1. surface reaction MoO₂Br₂* + Si* ⟶ MoO₂Br* + SiBr* over Si-terminated Mo₃Si(110) with 17.7 nm⁻² of preadsorbed Si, 1.35 nm² surface supercell: harmonic transition-state theory on rev-vdW-DF2 (remark: this method missed its lab check on clean surfaces' barriers; the surface itself rearranges; the layer rearranges into a higher form than its reference, and a lower one may exist; the search may have missed a lower arrangement of the layer; a lower path, on which other bonds change too, may exist) log10 of the reverse rate constant in s⁻¹ at 300 °C, per site at unit coverages 4.7
2. reaction Si2H6* → 2 SiH3* on Rh(211) precovered with 1.7 hfac per nm², 1.78 nm² cell, hfac: hexafluoroacetylacetonate: harmonic transition-state theory on r²SCAN+rVV10//rev-vdW-DF2 (remark: the same calculation in rev-vdW-DF2 missed its lab check on clean surfaces' barriers; an adsorbed state may be short-lived; the layer has a lower arrangement that the search missed; the layer rearranges into a higher form than its reference, and a lower one may exist; the search may have missed a lower arrangement of the layer; the path may rise further; only an estimate, as no saddle converged; the slab's lower magnetic state isn't used) log10 of the reverse rate constant in s⁻¹ at 300 °C, per site at unit coverages -33.7